DFT results

Q: What does r²SCAN+rVV10 on r²SCAN geometries give for an extra W atom in hydrogenated amorphous silicon carbonitride (SiCN:H) with 21% H (charge +3, Fermi level at mid-gap, mean over cells' lowest sites) (remark: not checked against measurements; the glass is a bond-switching model; the guest binds to a flaw of the glass in some cells; the glass settled further in some cells)?
A: The dissolution energy relative to bulk W is 4.54 eV and the formation energy with μ_W set to the energy of an isolated W atom is -3.81 eV.

Q: What does RPBE on r²SCAN geometries give for a Mo atom occupying a Si lattice site (Mo_Si) in titanium disilicide (Cmcm) (most stable of the symmetry-inequivalent sites, chemical-potential limits from the pure elements or the onset of spontaneous vacancies, other compounds neglected) (remark: not checked against measurements)?
A: The Mo impurity formation energy in the Ti-rich limit, referenced to bulk Mo is 0.55 eV and the Mo impurity formation energy in the Si-rich limit, referenced to bulk Mo is 1.24 eV.

Task: estimate the RPBE on r²SCAN geometries result for an interstitial Nb atom (Nb_i) in molybdenum mononitride (Pnma) (remark: not checked against measurements; the perfect host can distort, which makes this less sure; it pushes an atom of Mo off its site).
Answer: dissolution energy of Nb, referenced to bulk Nb 6.45 eV

Task: estimate the r²SCAN result for a Ni atom occupying a Mo lattice site (Ni_Mo) in trimolybdenum silicide (Pm-3n) (chemical potentials bounded by the elemental phases or spontaneous vacancy formation, competing compounds not considered) (remark: not checked against measurements).
Answer: Ni impurity formation energy in the Mo-rich limit, referenced to bulk Ni 1.34 eV and Ni impurity formation energy in the Si-rich limit, referenced to bulk Ni 0.90 eV

Q: What does RPBE on r²SCAN geometries give for Rh on Mo's site in MoSi2 (I4/mmm) (remark: not checked against measurements; may not be converged with the cell's size)?
A: The Rh impurity formation energy, referenced to bulk Rh and bulk Mo is 1.01 eV.

Task: estimate the PBEsol on rescaled r²SCAN geometries result for interstitial B in Ni2Si (Pnma) (most stable site, B taken from B2H6 with release of H2) (remark: not checked against measurements).
Answer: E_sol (no ZPE) 2.12 eV and solution energy with zero-point vibrational energy (ZPVE) evaluated at the r2SCAN level 1.80 eV

Q: What does r²SCAN+rVV10 on rescaled r²SCAN geometries give for one S atom captured by the Ta monovacancy in tantalum(III) nitride (P-62m) (energetically preferred Ta site, 1 Ta and 3 N around S, vacancy creation energy counted, S supplied by H2S giving off H2, removed Ta transferred to its elemental reservoir) (remark: not checked against measurements)?
A: The E_sol (no ZPE) is 5.58 eV and the solution energy with zero-point vibrational energy (ZPVE) evaluated at the r2SCAN level is 5.49 eV.

Task: estimate the rev-vdW-DF2 on r²SCAN+rVV10 geometries result for one N2 molecule in amorphous WO3 (at one cell's lowest site, centred 2.48 Å from the nearest atom of the undisturbed glass, closest contact N to W 2.66 Å) (remark: not checked against measurements; a learned potential made the glass; bonds of the glass change; its cells are open ones, with large voids; counted from a lower form of the glass).
Answer: gas insertion energy E_ins (w.r.t. the free gas, negative for binding) -0.22 eV

Task: estimate the PBEsol on r²SCAN geometries result for Cd on Ta's site in Ta5N6 (P63/mcm) (the lowest of the inequivalent sites) (remark: not checked against measurements).
Answer: Cd impurity formation energy, referenced to bulk Cd and bulk Ta 3.60 eV

Task: estimate the r²SCAN+rVV10 result for one He atom in vitreous La2O3 (lowest-energy site in one cell, centered 0.63 Å from the nearest atom of the pristine glass, shortest contact He–La 2.69 Å) (remark: not checked against measurements; a learned potential made the glass; bonds of the glass change; counted from a lower form of the glass).
Answer: gas insertion energy E_ins (w.r.t. the free gas, negative for binding) 0.21 eV and solution-energy zero-point correction ΔE_ZPE 0.05 eV

Task: estimate the r²SCAN result for Ca on Ti's site in TiN (Fm-3m) (rich limits set by the pure elements or spontaneous vacancies, ignoring other compounds) (remark: not checked against measurements).
Answer: Ca impurity formation energy in the Ti-rich limit, referenced to bulk Ca 1.33 eV and Ca impurity formation energy in the N-rich limit, referenced to bulk Ca -0.89 eV

Q: What does RPBE on r²SCAN geometries give for an interstitial Fe atom (Fe_i) in hafnium(III) nitride (Fm-3m) (remark: not checked against measurements; it pushes an atom of N off its site)?
A: The dissolution energy of Fe, referenced to bulk Fe is 6.85 eV.

Q: What does optB86b-vdW on r²SCAN geometries give for Ca on Ti's site in Ti2AlC (P63/mmc) (remark: not checked against measurements)?
A: The Ca impurity formation energy, referenced to bulk Ca and bulk Ti is 3.03 eV.

Task: estimate the optB86b-vdW on r²SCAN geometries result for a vanadium atom occupying a Sc lattice site in ScAl (Pm-3m) (chemical potentials bounded by the elemental phases or spontaneous vacancy formation, competing compounds not considered) (remark: not checked against measurements).
Answer: V impurity formation energy in the Sc-rich limit, referenced to bulk V 1.53 eV and V impurity formation energy in the Al-rich limit, referenced to bulk V 0.58 eV

Q: What does r²SCAN+rVV10 give for one Ne atom in amorphous ZrSiO4 (at one cell's lowest site, centred 2.81 Å from the nearest atom of the undisturbed glass, closest contact Ne to O 2.83 Å) (remark: not checked against measurements; a learned potential made the glass)?
A: The gas insertion energy E_ins (w.r.t. the free gas, negative for binding) is -0.16 eV and the solution-energy zero-point correction ΔE_ZPE is 0.01 eV.

Q: What does RPBE on rescaled r²SCAN geometries give for one Cl atom captured by the C monovacancy in molybdenum hemicarbide (Pbcn) (Cl neighboring 6 Mo, incl. C vacancy formation, μ_Cl from HCl with H2 as product, μ_C from pure C) (remark: not checked against measurements)?
A: The E_sol (no ZPE) is 5.72 eV and the solution energy with zero-point vibrational energy (ZPVE) evaluated at the r2SCAN level is 5.74 eV.